Calculated properties

A C atom (in CH3In; bonded to 3 H and In) of reacted InMe3 (split into CH3In (on C and Si), CH3 (on Si) and CH3 (on C)) on bare 4H-SiC(11-20) (coverage 0.93 per nm²) was studied in r2SCAN on r2SCAN+rVV10 geometries (remark: other products may be lower), where its Bader charge of C (ground state) equals -0.37 e, its Bader charge of C (with the core hole, counting its charge) equals -1.20 e and its adsorbate's gain of Bader electrons with the core hole (which overstates the charge transfer) equals 0.43. A C atom (in C12H33HfN4; bonded to 3 H and N; C-N 1.47 Å) of reacted Hf(NEtMe)4 (turned into C12H33HfN4 (with H from the slab, on Hf and O)) on hydroxylated monoclinic HfO2(-111), with 2.3 terminal OH, 2.3 bridging OH and 2.3 H2O per nm² (coverage 0.76 per nm²) was studied in r2SCAN on r2SCAN+rVV10 geometries (remark: other products may be lower), where its Bader charge of C (ground state) equals 0.31 e, its Bader charge of C (with the core hole, counting its charge) equals -0.79 e and its adsorbate's gain of Bader electrons with the core hole (which overstates the charge transfer) equals 0.09.